dissociative attachment process e + CHFI2 → I + CHFI⁻ in the gas phase by ωB97M-V//ωB97X-D3(BJ) (remark: not checked against measurements) -> thermochemical threshold energy at 0 K 0.45 eV
electron-induced dipolar dissociation of gaseous MoF(OH) into F⁻ and Mo(OH)⁺ by PBE0-D3(BJ)//ωB97X-D3(BJ) (remark: not checked against measurements) -> thermochemical threshold energy at 0 K 9.62 eV
capture of a free electron by vapor-phase In(NH2)3 with dissociation to In(NH2)2⁻ + NH2 by B2GP-PLYP-D3(BJ)//ωB97X-D3(BJ) (remark: not checked against measurements) -> thermochemical threshold energy at 0 K 1.18 eV
gas-phase dissociative electron attachment e⁻ + SiMe(NH2)3 → Si(NH2)3⁻ + CH3 by PBE0-D3(BJ)//ωB97X-D3(BJ) (remark: not checked against measurements) -> thermochemical threshold energy at 0 K 3.25 eV